| formula | symmetry | method | result |
|---|---|---|---|
| hexagonal Mg<sub>5</sub>Pd<sub>3</sub>Zn | P6<sub>3</sub>/mcm | DFT-r2SCAN | mean Bader basin volume V<sub>Bader</sub> of Mg 6.1 Å³; mean Bader basin volume V<sub>Bader</sub> of Pd 33.4 Å³; mean Bader basin volume V<sub>Bader</sub> of Zn 20.4 Å³ |
| orthorhombic HfPtZr | Fmmm | DFT-r2SCAN | real dielectric function ε<sub>1</sub>(633 nm) -3.7; imaginary relative permittivity (2nk) at 633 nm 22 |